Simulation summary

Q: What does r²SCAN+rVV10 give for SrNb2Se4 (P21/m)?
A: The K0 is 68 GPa.

Q: What does r2SCAN give for Zr2O3(TeO3) (P21)?
A: The volumetric mass density is 5.74 g cm⁻³ and the cohesion energy is 6.18 eV/atom.